formula; space group; case; method; remark; result
W (tungsten); Pm-3n; A15-type, [111] tensile loading, transverse and shear stresses relaxed; r²SCAN; "not checked against measurements; the functionals may not fail in the same way"; engineering tensile strain at the peak stress 17.5 %
wurtzite AlN; P63mc; Ca on Al's site next to a vacancy of N, charge 0, atom: Ca with 4 N at 2.20 to 2.89 Å, part of the defect; r²SCAN; the vacancy's electrons may be shared out unevenly; Bader charge of Ca (ground state) 1.36 e